First-principles data

When an ordered monolayer of the sulfonic acid C12H26O3S (R-SO3H → RSO3* + ½ H2, R = dodecyl) on bare Cu(111) (3.64 molecules per nm², 1 per cell) is calculated with r²SCAN+rVV10 on rev-vdW-DF2 geometries (remark: this kind of calculation missed its lab check; such changes were mostly too negative), the Φ_coated − Φ_uncoated is -0.39 eV.